Q: What does GW (G₀W₀@HSE06) give for antimony incorporated on the silicon sublattice (Sb_Si) (site 1 of 2) in two-layer pseudowollastonite (CaSiO3) (1 out of 6)?
A: The calculated widest gap near the Fermi level is 3.590 eV and the calculated gap between filled and empty levels is 3.590 eV.

Q: What does HSE06 give for Bi on the Al site (6-fold site) in andalusite (Al₂SiO₅) (sublattice concentration 1/8)?
A: The calculated widest gap near the Fermi level is 4.970 eV and the calculated gap between filled and empty levels is 4.970 eV.
Experimentally, undoped Al2SiO5 (andalusite, Pnnm) has a band gap of 9.2 eV (300 K, normal-incidence specular reflectance).

Q: What does PBE0-1/3 give for Be substituting for Mg (site 1 of 2) in Mg2MoInO6 (space group R3) (1 in 8) (remark: doubtful: the run may have ended in a false, metastable or unconverged electronic or spin state)?
A: The calculated widest gap near the Fermi level is 1.978 eV and the calculated gap between filled and empty levels is 0.000 eV.

Task: estimate the HSE06 result for phosphorus incorporated on the selenium sublattice (P_Se) (site 1 of 3) in Zn7S4Se3 (space group R3m) (1 out of 9).
Answer: calculated widest gap near the Fermi level 2.282 eV and calculated gap between filled and empty levels 0.000 eV

Task: estimate the AM05 result for In4P3As (space group P3m1).
Answer: calculated widest gap near the Fermi level 0.285 eV and calculated gap between filled and empty levels 0.285 eV

Q: What does r2SCAN+SOC give for Ga4BAs3Sb2 (space group Cm)?
A: The calculated widest gap near the Fermi level is 0.496 eV and the calculated gap between filled and empty levels is 0.496 eV.

Task: estimate the B1WC result for CdInGaO4 (space group Cm).
Answer: calculated widest gap near the Fermi level 1.780 eV and calculated gap between filled and empty levels 1.780 eV

Q: What does HSE06 give for a neutral Cl vacancy (1-fold site) in LiCl2 (space group P-1) (24-atom cell) (remark: doubtful)?
A: The calculated widest gap near the Fermi level is 2.608 eV.

Task: estimate the r2SCAN result for the neutral francium self-interstitial (Fr_i) in Fr2PtTe2 (space group Immm) (35-atom supercell).
Answer: calculated widest gap near the Fermi level 1.162 eV and calculated gap between filled and empty levels 0.000 eV

Task: estimate the PBEsol result for RbBeI3 (space group C2/m).
Answer: calculated widest gap near the Fermi level 3.894 eV and calculated gap between filled and empty levels 3.894 eV

Task: estimate the HSE06 result for the neutral oxygen self-interstitial (O_i) in YSO (space group Cmce) (36-atom supercell).
Answer: calculated widest gap near the Fermi level 2.329 eV and calculated gap between filled and empty levels 2.329 eV

Q: What does r2SCAN+SOC give for chalcopyrite AgGaS2 (space group I-42d)?
A: The calculated widest gap near the Fermi level is 1.557 eV and the calculated gap between filled and empty levels is 1.557 eV.
When it is measured, the band gap is 2.7 eV (chalcopyrite, 298 K).